Ir in Fm-3m, free-standing 0.68 nm thick (110) film, 5 atomic layers, with 9.5 O atoms/nm² adsorbed in an ordered layer on the top face, 300 K, current along [1-10] / RPBE on rescaled r²SCAN geometries (remark: not checked against measurements; for the clean film: functionals differ widely on its moments) / ballistic conductance normalized to the clean-film value in the same crystallographic direction: 0.711